Computed values

* Ba(ClO3)2 (barium chlorate) (Fdd2): DFT (r2SCAN) second-order elastic constant C44 21.2 GPa, second-order elastic constant C55 13.7 GPa, second-order elastic constant C66 10.2 GPa
* Mg2ZnAs2 (P3m1): DFT (r2SCAN) ω_max 324 cm^-1, highest LO phonon frequency at Γ 317 cm^-1, mean vibrational frequency 168 cm^-1, Debye temperature from the mean phonon frequency 323 K, largest phonon DOS gap 17 cm^-1, vibrational zero-point energy 31.3 meV/atom
* BaSi2O2N2 (Pbcn), electrons: r²SCAN + SOC Seebeck coefficient (1e+18 cm⁻³ doping, 600 K) -592 uV/K, Seebeck coefficient (1e+19 cm⁻³ doping, 600 K) -394 uV/K, Seebeck coefficient (1e+20 cm⁻³ doping, 600 K) -197 uV/K, Seebeck coefficient (1e+21 cm⁻³ doping, 600 K) -38 uV/K
* CsXeF7 (P213): DFT (r2SCAN) average vibrational frequency of the cesium atoms 52 cm^-1, average vibrational frequency of the xenon atoms 224 cm^-1, average vibrational frequency of the fluorine atoms 268 cm^-1
* Fe2VAl (Fm-3m), electrons: r²SCAN + SOC (remark: The undoped crystal's own electrons and holes change the coefficient by 10 μV/K or more up to 10¹⁹ per cm³ at 300 K, up to 10²⁰ at 600 K and up to 10²⁰ at 900 K, and the second set's often at heavier doping and lower temperature too. Those values hang on the gap, and on giving electrons and holes the same relaxation time) peak relaxation-time-normalized power factor at 300 K 7.6 ×10¹⁰ W/(m K² s), peak relaxation-time-normalized power factor at 600 K 20 ×10¹⁰ W/(m K² s), peak relaxation-time-normalized power factor at 900 K 35 ×10¹⁰ W/(m K² s)
* Ba2Ag2SbP (P-6m2), holes: HSE06 + SOC Seebeck coefficient (1e+18 cm⁻³ doping, 900 K) 82 uV/K, Seebeck coefficient (1e+19 cm⁻³ doping, 900 K) 196 uV/K, Seebeck coefficient (1e+20 cm⁻³ doping, 900 K) 136 uV/K
* KNaNdNbO5 (P4/nmm): DFT (r2SCAN) (remark: without LO-TO splitting) maximum zone-center phonon frequency (no LO-TO splitting) 809 cm^-1
* Ba2SiSe4 (P21/m): r²SCAN+rVV10 average vibrational frequency of the barium atoms 79 cm^-1, average vibrational frequency of the silicon atoms 373 cm^-1, average vibrational frequency of the selenium atoms 129 cm^-1
* Ca2AuBi (Fm-3m): r²SCAN+rVV10 average vibrational frequency of the calcium atoms 151 cm^-1, average vibrational frequency of the gold atoms 32 cm^-1, average vibrational frequency of the bismuth atoms 70 cm^-1
* BiCuO2 (Immm): hybrid DFT (HSE06) ε_inf 5.51, refractive index (RI) 2.35, double refraction 0.282, normal-incidence reflectivity from ε_∞ 0.162, α_e 9.45 Å³ per formula unit
* InS (indium monosulfide) (P63/mmc), at 300 K: r²SCAN+rVV10 lattice component of thermal conductivity (κ_l) 11 W/m-K, lattice thermal conductivity κ_l in the absence of isotopic disorder 11 W/m-K, phonon thermal conductivity for a grain size of 100 nm 5.7 W/m-K, lattice component of thermal diffusivity 7.7 mm²/s, isochoric heat capacity per unit volume 1.45 MJ/(m³ K), anharmonic linewidth/frequency (heat-capacity-weighted, %) 0.67
* Mg4ZrN4 (P-1): DFT (r2SCAN) (remark: without LO-TO splitting) maximum zone-center phonon frequency (no LO-TO splitting) 759 cm^-1
* Cs2Te (cesium telluride) (Pnma), holes: HSE06 + SOC Seebeck coefficient (1e+18 cm⁻³ doping, 600 K) 694 uV/K, Seebeck coefficient (1e+19 cm⁻³ doping, 600 K) 496 uV/K, Seebeck coefficient (1e+20 cm⁻³ doping, 600 K) 302 uV/K, Seebeck coefficient (1e+21 cm⁻³ doping, 600 K) 125 uV/K
* AlSiO3 (P-31m), holes: r²SCAN + SOC peak relaxation-time-normalized power factor at 300 K 6.7 ×10¹⁰ W/(m K² s), peak relaxation-time-normalized power factor at 600 K 26 ×10¹⁰ W/(m K² s), peak relaxation-time-normalized power factor at 900 K 46 ×10¹⁰ W/(m K² s)
* Sr4Hf3TiO12 (P-1), holes: HSE06 + SOC Seebeck coefficient (1e+18 cm⁻³ doping, 900 K) 866 uV/K, Seebeck coefficient (1e+19 cm⁻³ doping, 900 K) 668 uV/K, Seebeck coefficient (1e+20 cm⁻³ doping, 900 K) 470 uV/K, Seebeck coefficient (1e+21 cm⁻³ doping, 900 K) 274 uV/K
* Li3AlSiO5 (Pna21), at 300 K: DFT (r2SCAN) lattice component of thermal conductivity (κ_l) 14 W/m-K, lattice thermal conductivity κ_l in the absence of isotopic disorder 14 W/m-K, phonon thermal conductivity for a grain size of 100 nm 8.3 W/m-K, lattice component of thermal diffusivity 5.2 mm²/s, isochoric heat capacity per unit volume 2.75 MJ/(m³ K), anharmonic linewidth/frequency (heat-capacity-weighted, %) 1.0